Computed values

RuSi [Pm-3m], in compression along [110], other stresses relaxed / DFT-r2SCAN (remark: run without spin, though a magnetic state lies lower at the highest stress; past the first instability in r2SCAN) / shortest Ru–Ru bond length at peak stress among bonds present in the unstrained crystal: 2.83 angstrom / largest separation of initially neighboring ruthenium atoms at the highest stress reached: 3.10 angstrom / shortest Si–Si bond length at peak stress among bonds present in the unstrained crystal: 2.83 angstrom / largest separation of initially neighboring silicon atoms at the highest stress reached: 3.10 angstrom / shortest Ru–Si bond length at peak stress among bonds present in the unstrained crystal: 2.37 angstrom / longest Ru-Si distance at maximum stress among pairs that are neighbours in the undeformed lattice: 2.68 angstrom